Computed values

Q: What does SCAN give for the hafnium zirconium titanium oxide HfZrTi2O8 (P422) (-4.5% uniaxial strain along [110])?
A: The computed smallest direct gap is 3.281 eV.

Task: estimate the PBEsol result for Fe3Ni2 (C2/m) (+2.4% biaxial strain in the (100) plane) (remark: doubtful: the cells may differ in a second way, such as a distortion that only some of them made, so their differences needn't come from the stated change).
Answer: density of states within about 0.2 eV of the Fermi level 0.908 states/eV per atom, spin polarisation near the Fermi level -47.80 % and energy relative to the unstrained cell 4.142 meV/atom

Q: What does PBE give for the cobalt silver gallium antimonide CoAgGaSb (Pmn21)?
A: The formation energy is 0.07 eV/atom.

Task: estimate the r²SCAN result for Mg2Hg3SeTe4 (Imm2).
Answer: formation energy -0.54 eV/atom

Q: What does LDA give for the tantalum molybdenum nitride TaMoN (P4/nmm)?
A: The density of states within about 0.2 eV of the Fermi level is 0.260 states/eV per atom.

Task: estimate the PBEsol result for InGaSb2 (P3m1).
Answer: volume 31.6 Å³/atom

Task: estimate the PBEsol result for MnCu7Bi4 (Amm2) (remark: doubtful: it includes the strain energy of another functional's geometry).
Answer: formation energy 0.14 eV/atom

Task: estimate the SCAN result for LuBi2FeO6 (R-3) (at 20 GPa).
Answer: density of states within about 0.2 eV of the Fermi level 0.300 states/eV per atom, spin polarisation near the Fermi level -100 % and largest spin moment on one atom 0.866 μB

Q: What does PBE give for Fe2Pt3Ni3 (Cmmm) (+3% uniaxial strain along [010])?
A: The longest distance from Pt to its first shell of neighbours is 2.715 Å and the mean transverse strain is -1.012 %.

Task: estimate the PBE result for the lead hafnium tin oxide Pb2HfSnO6 (Pmm2) (-1% biaxial strain in the (010) plane).
Answer: energy relative to the unstrained cell 2.391 meV/atom and mean in-plane stress, positive in tension -2.439 GPa

Task: estimate the PET-MAD-S 1.6 (machine-learned potential) result for Ge2SiC (P-4m2) (-1% biaxial strain in the (100) plane).
Answer: volume 16.1 Å³/atom

Task: estimate the rev-vdW-DF2 result for the tantalum niobium phosphide TaNbP2 (Pmm2).
Answer: density of states within about 0.4 eV of the Fermi level 0.234 states/eV per atom

Task: estimate the r²SCAN result for the yttrium indium nitride YInN2 (P4/nmm).
Answer: electron effective mass 0.31 m_e

Task: estimate the LAK result for Mg3Zn3S5Se (P3m1) (-2.25% uniaxial strain along [11-20]).
Answer: hole mass (harmonic mean over directions) 0.518 m_e

Task: estimate the PBEsol result for Nb3GeS4O (P-6m2) (remark: doubtful: it includes the strain energy of another functional's geometry).
Answer: formation energy -0.61 eV/atom

Task: estimate the LDA result for the potassium magnesium antimonide KMgSb (P4/nmm) (-4.5% biaxial strain in the (110) plane).
Answer: computed smallest direct gap 1.171 eV